Calculations on V₄InC₂Sb [No. 187] with DFT-PBEsol (remark: without LO-TO splitting) yield a highest phonon wavenumber at q = 0 (without LO–TO splitting) of 689 cm⁻¹. With PET-OMAD-S+D3(BJ) (machine-learned potential), we obtain for Cu₂CdGeS₃Te [No. 8] a G_Hill of 23.52 GPa, a polycrystalline Young's modulus (Hill) of 63.82 GPa, a Poisson's ratio (Voigt–Reuss–Hill average) of 0.357, a longitudinal wave velocity of the polycrystalline aggregate of 4.413 km/s, a polycrystalline transverse sound velocity of 2.082 km/s and a θD from elastic constants of 254.9 K. Calculations on Lu at the W position (Lu_W) in WAlO₄ [No. 65] (substituted fraction x = 1/4) with hybrid DFT (HSE06) (remark: doubtful: the average over energy may be far from the value at the Fermi level itself, and can even change the other way) yield a density of states N(E) averaged over approximately EF ± 0.4 eV of 0.114 states/eV per atom. With DFT-PBEsol, we obtain for CoCu₅Al₄(010) surface [No. 12] (slab thickness = 7.9 Å) a net magnetization of 0.06 μB per atom. Calculations on RbHS(010) surface [No. 11] (slab thickness = 15.1 Å) with PET-MAD-S 1.6+D3(BJ) (machine-learned potential) yield a specific surface energy of 0.33 J m⁻². With HSEsol, we obtain for ordered Sn₀.₂Ge₀.₆Si₀.₂ [No. 160] a density of states N(E) averaged over approximately EF ± 0.4 eV of 0.024 states/eV per atom. Calculations on BaSbAs₂ [No. 12] with DFT (r2SCAN) yield a density of states N(E) averaged over approximately EF ± 0.4 eV of 0.091 states/eV per atom. Calculations on Ag at the Na position (Ag_Na) in NaH₃PNO₃ [No. 173] (substituted fraction x = 1/6) with DFT (r2SCAN) (remark: doubtful) yield a lattice constant c of 6.036 Å. Calculations on the (110) surface of ScZrZn2 [Fm-3m] (11.6 Å film) with DFT (LDA) yield a work function of 4.13 eV. Calculations on MnCoB₂(010) surface [No. 26] (slab thickness = 4.0 Å) with PBEsol+DMFT yield a computed electronic band gap of 0.00 eV. Calculations on SrLaAu₃ [No. 63] with DFT-PBEsol yield a density of states N(E) averaged over approximately EF ± 0.2 eV of 0.524 states/eV per atom, a G_Hill of 20.74 GPa, a polycrystalline Young's modulus (Hill) of 56.13 GPa, a Poisson's ratio (Voigt–Reuss–Hill average) of 0.353, a longitudinal wave velocity of the polycrystalline aggregate of 2.950 km/s and a polycrystalline transverse sound velocity of 1.405 km/s. With hybrid DFT (HSE06), we obtain for S at the O position (S_O) in tetragonal zircon BiVO₄ [No. 141] (substituted fraction x = 1/24) a substitution energy of 2.94 eV. Calculations on the (100) surface of LaRh2Si2 [I4/mmm] (6.1 Å film) with DFT-PBEsol yield a specific surface energy of 1.84 J m⁻². Calculations on SrPb₂I₆ [No. 12] with DD-r²SCANH yield a computed electronic band gap of 3.66 eV. Calculations on Zn at the Al position (Zn_Al) (10-fold site) in LaMn₄Al₈ [No. 12] (substituted fraction x = 1/16) with DFT (LDA) (remark: not the ground state; doubtful: it includes the strain energy of another functional's geometry) yield a substitution energy of 0.58 eV. With DFT-PBEsol, we obtain for a (112̄0) thin film of HfTe (ca. 7 Å thick, outermost tellurium exchanged for selenium) an ionization energy of 3.64 eV.